Simulation summary

r²SCAN+rVV10 run on (10-10) 180° domain wall in wurtzite AgI, IDB* wall with zigzag geometry finished: mean bond length of Ag (inside a domain) = 2.822 Å, mean bond length of Ag (at the wall) = 2.881 Å